When Zn3Ga2RuSc3 in P-62m is calculated with PBEsol, the formation energy is -0.43 eV per atom.

We ran r²SCAN on AgScCs2F6 in Fm-3m and found that its formation energy is -3.22 eV per atom.

We ran PBEsol on Co3GaAl3 in R-3m and found that its formation energy is -0.43 eV per atom.

When Ba2HgAsBi in Cmc21 is calculated with PBEsol, the formation energy is -0.86 eV per atom.

We ran rev-vdW-DF2 on SnGeB4O6F4 in Cm and found that its formation energy is -2.46 eV per atom.

We ran HSE06 on BiPbCsCl6 in P312 and found that its formation energy is -1.39 eV per atom.

We ran HSE06 on Sr2SO5 in C2 (remark: doubtful: it includes the strain energy of another functional's geometry) and found that its formation energy is -1.66 eV per atom.

When NiPt3Fe4 in P4/mmm is calculated with HSE06 (remark: doubtful: it includes the strain energy of another functional's geometry), the formation energy is -0.40 eV per atom.

When MoYN3 in Cmcm is calculated with HSE06, the formation energy is -0.92 eV per atom.

We ran PET-OMAD-S (machine-learned potential) on IrRuZrSc in F-43m and found that its formation energy is -0.83 eV per atom.

We ran mBEEF on BiAu3Ca2 in P6/mmm (remark: doubtful: it includes the strain energy of another functional's geometry) and found that its formation energy is -0.77 eV per atom.

We ran LDA on Ni2Ge3O8 in C2/m (remark: doubtful: it includes the strain energy of another functional's geometry) and found that its formation energy is -1.52 eV per atom.

When Zn3Sr3Si2Ge in R32 is calculated with PBEsol, the formation energy is -0.47 eV per atom.

When a two-dimensional crystal of Sn3Nb2S6Se4 in Cm (1L) is calculated with MS2 (remark: doubtful: it includes the strain energy of another functional's geometry), the formation energy is -0.59 eV per atom.

We ran r2SCAN+D3(BJ) on ordered Al0.5Ga0.5GeSe in P2/m and found that its formation energy is -0.51 eV per atom.

When BiYSb4O8BrCl in I4mm is calculated with r²SCAN, the formation energy is -1.78 eV per atom.

When CoVSrP2 in I-4m2 is calculated with PBEsol, the formation energy is -0.89 eV per atom.

We ran LDA on CrMoC2 in P63/mmc (remark: doubtful: it includes the strain energy of another functional's geometry) and found that its formation energy is -0.06 eV per atom.

When SbSe2 in C2/m is calculated with r²SCAN (remark: doubtful: it includes the strain energy of another functional's geometry), the formation energy is -0.23 eV per atom.

When Zn4Cu5Ag in P4/mmm is calculated with r²SCAN, the formation energy is -0.06 eV per atom.

When Y2Zr2BiSb in Cmcm is calculated with PET-OMat-S (machine-learned potential), the formation energy is -0.70 eV per atom.

We ran r²SCAN on CuAgW in I4mm and found that its formation energy is 0.46 eV per atom.

We ran r2SCAN+D3(BJ) on a two-dimensional crystal of ThOPo in P4/nmm (1L) and found that its formation energy is -2.68 eV per atom.

We ran r²SCAN on ordered Mg0.5Cd0.5Zr3 in Cmmm and found that its formation energy is -0.03 eV per atom.